Simulation summary

When a neutral nitrogen vacancy defect (site 5 of 8) in monoclinic GaAl4B3N8 (Cm) (48-atom cell) is calculated with HSE06 hybrid DFT, the calculated largest gap near EF is 2.283 eV, the calculated occupied-unoccupied gap is 1.389 eV, the net spin magnetisation per cell is 1 μB and the largest on-site spin moment is 0.059 μB.

We ran GGA-PBEsol on a neutral titanium vacancy defect in a sheet of Hf2TiS6 (36-atom cell) (remark: doubtful: the moment doesn't fit the electron count, so bands are partly filled on this k-mesh) and found that its calculated largest gap near EF is 0.630 eV and its calculated occupied-unoccupied gap is 0.000 eV.

When antimony on the lead site (site 7 of 9) in trigonal lead germanate (P3) (1 in 15) is calculated with DD-r²SCANH, the calculated largest gap near EF is 2.661 eV, the calculated occupied-unoccupied gap is 1.361 eV, the net spin magnetisation per cell is 1 μB and the largest on-site spin moment is 0.065 μB. Experiment gives undoped Pb5Ge3O11 (P3) a band gap of 3.2 eV (single crystal, approximate).

We ran HSE06 hybrid DFT on a neutral ruthenium vacancy defect in cubic Mg2RuH6 (Fm-3m) (72-atom cell) and found that its calculated largest gap near EF is 1.306 eV, its calculated occupied-unoccupied gap is 1.238 eV, its net spin magnetisation per cell is 2 μB and its largest on-site spin moment is 0.234 μB.

We ran WC on a neutral Bi-on-La antisite in Rb2LaBiS4 (P2/m) (32-atom cell) and found that its calculated largest gap near EF is 1.829 eV and its calculated occupied-unoccupied gap is 1.829 eV.

We ran HSE06 hybrid DFT on lithium on the mercury site (site 3 of 3) in triclinic Cd2Hg3Zn2Te7 (P1) (1 in 6) and found that its calculated largest gap near EF is 1.095 eV and its calculated occupied-unoccupied gap is 0.000 eV.

We ran HSE06 hybrid DFT on lead on the yttrium site in rhombohedral YScCS (R3m) (1 in 13) and found that its calculated largest gap near EF is 0.262 eV and its calculated occupied-unoccupied gap is 0.000 eV.

We ran r²SCAN+rVV10 on Pb substituting for Li (site 1 of 2) in NaLi2InF6 (R3) (1 in 8) and found that its calculated largest gap near EF is 4.234 eV and its calculated occupied-unoccupied gap is 0.000 eV.